Simulation summary

Sc2Pt2In (P4/mbm), (100) surface, ending in half a plane of In over Pt; r2SCAN meta-GGA; direction-averaged surface stress (tensile positive): 1.5 N/m
Ga2Nb3(211) slab (No. 127), terminated by a half layer of Nb, with Nb and 2 Ga beneath; r2SCAN meta-GGA; direction-averaged surface stress (tensile positive): 2.3 N/m
ordered Bi2Te2.5Se0.5(100) slab (No. 12), terminated by a half layer of TeSe, with Bi beneath; r²SCAN+rVV10; direction-averaged surface stress (tensile positive): 0.0 N/m
MgNi2Sb(110) slab (No. 225), MgNi2Sb-terminated, with MgNi2Sb beneath; r2SCAN meta-GGA; direction-averaged surface stress (tensile positive): 2.6 N/m
O10P2Sn5(001) slab (No. 2), O-terminated, with O and P beneath; r2SCAN meta-GGA; direction-averaged surface stress (tensile positive): 0.2 N/m
Cu2Mg Laves phase(111) slab, terminated by a half layer of Cu, with Mg beneath; r2SCAN meta-GGA; direction-averaged surface stress (tensile positive): 1.2 N/m
Cu2Mg2Sb4Sr3(10-10) slab (No. 164), terminated by a half layer of Sr, with MgCuSb2 beneath; r²SCAN+rVV10; direction-averaged surface stress (tensile positive): -0.3 N/m
AuSn(210) slab (No. 62), AuSn-terminated, with AuSn beneath; r2SCAN meta-GGA; direction-averaged surface stress (tensile positive): 1.2 N/m